| formula | system | functional | remark | result |
|---|---|---|---|---|
| Cu→Ru substitution (Cu in place of Ru) at the Σ3 (112)[1-10] symmetric tilt GB in CsCl-structure RuAl | optimal segregation site, A = 0.87 nm² per solute atom | r²SCAN | the host has moments that may be an artifact | closest Cu-Al separation at the solute atom 2.56 angstrom; closest Cu-Ru separation at the solute atom 2.61 angstrom; Bader charge of the Cu solute -0.61 e; atomic volume of the Cu solute (Voronoi) 13.8 Å^3 |
| Cu impurity at the Σ9 (221)[1-10] symmetric tilt grain boundary in face-centered cubic Al | optimal segregation site, A = 0.96 nm² per solute atom | r²SCAN | - | closest Cu-Al separation at the solute atom 2.37 angstrom; atomic volume of the Cu solute (Voronoi) 13.2 Å^3 |
| Cu substituting for Sc at the coincidence interface of Al3Sc(111) with O-terminated α-quartz SiO2(0001) | most stable site, one solute atom per 0.87 nm², matched at 3:4 surface cells, rotated by 30°, SiO2 strained by 1.7% and 1.7% | r²SCAN | an idealized interface, with no sites tried inside the SiO2; the partner has distorted; a lower structure may exist | closest Cu-Al separation at the solute atom 2.39 angstrom; Bader charge of the Cu solute -2.71 e; atomic volume of the Cu solute (Voronoi) 15.3 Å^3 |